Calculated properties

Q: What does DFT (r2SCAN) give for NiSiAsP2 (Cm)?
A: The mean Bader charge (Ni) is 0.06 e, the mean Bader charge (Si) is 1.43 e, the mean Bader charge (As) is 0.07 e and the mean Bader charge (P) is -0.78 e.

Q: What does r²SCAN+U give for MnGa2TeO8 (Cmmm)?
A: The mean Bader charge (Mn) is 2.06 e, the mean Bader charge (Ga) is 2.06 e, the mean Bader charge (Te) is 3.47 e and the mean Bader charge (O) is -1.21 e.

Task: estimate the r²SCAN+rVV10 result for K2TeCl5 (Cmcm).
Answer: mean Bader charge (K) 0.87 e, mean Bader charge (Te) 1.39 e and mean Bader charge (Cl) -0.63 e

Q: What does DFT (r2SCAN) give for V4Rh3Pt (Pmma)?
A: The mean Bader charge (V) is 1.08 e, the mean Bader charge (Rh) is -0.98 e and the mean Bader charge (Pt) is -1.38 e.

Task: estimate the DFT (r2SCAN) result for K2Sn(AsO4)2 (P-3).
Answer: mean Bader charge (K) 0.88 e, mean Bader charge (Sn) 2.70 e, mean Bader charge (As) 2.83 e and mean Bader charge (O) -1.27 e

Task: estimate the DFT (r2SCAN) result for TiV2Cr2 (Cmcm).
Answer: mean Bader charge (Ti) 0.98 e, mean Bader charge (V) 0.17 e and mean Bader charge (Cr) -0.66 e

Q: What does DFT (r2SCAN) give for Y2CuGe6 (Amm2)?
A: The mean Bader charge (Y) is 1.64 e, the mean Bader charge (Cu) is -0.40 e and the mean Bader charge (Ge) is -0.48 e.

Q: What does DFT (r2SCAN) give for La4IrPd (P2_1/m)?
A: The mean Bader charge (La) is 0.99 e, the mean Bader charge (Ir) is -2.20 e and the mean Bader charge (Pd) is -1.76 e.

Q: What does DFT (r2SCAN) give for NdAu3Al7 (R-3c)?
A: The mean Bader charge (Nd) is 1.53 e, the mean Bader charge (Au) is -3.53 e and the mean Bader charge (Al) is 1.30 e.

Task: estimate the r²SCAN+U result for YFe2O4 (P-1).
Answer: mean Bader charge (Y) 2.23 e, mean Bader charge (Fe) 1.65 e and mean Bader charge (O) -1.38 e

Q: What does DFT (r2SCAN) give for AgAuGa4 (P4/mmm)?
A: The mean Bader charge (Ag) is -0.61 e, the mean Bader charge (Au) is -1.10 e and the mean Bader charge (Ga) is 0.43 e.

Q: What does DFT (r2SCAN) give for ScNi3Si2 (C2/m)?
A: The mean Bader charge (Sc) is 1.64 e, the mean Bader charge (Ni) is -0.58 e and the mean Bader charge (Si) is 0.05 e.

Q: What does DFT (r2SCAN) give for Fe5RuAl6 (P2/m)?
A: The mean Bader charge (Fe) is -1.43 e, the mean Bader charge (Ru) is -3.24 e and the mean Bader charge (Al) is 1.73 e.

Task: estimate the r²SCAN+rVV10 result for K5CoO2Te (P4/mmm).
Answer: mean Bader charge (K) 0.78 e, mean Bader charge (Co) 0.27 e, mean Bader charge (O) -1.32 e and mean Bader charge (Te) -1.51 e

Q: What does DFT (r2SCAN) give for SmPd2As2 (I4/mmm)?
A: The mean Bader charge (Sm) is 1.66 e, the mean Bader charge (Pd) is -0.35 e and the mean Bader charge (As) is -0.48 e.

Q: What does r²SCAN+rVV10 give for C18H14BrNO (P2_1)?
A: The mean Bader charge (C) is 0.07 e, the mean Bader charge (H) is 0.09 e, the mean Bader charge (O) is -1.21 e, the mean Bader charge (N) is -1.34 e and the mean Bader charge (Br) is -0.07 e.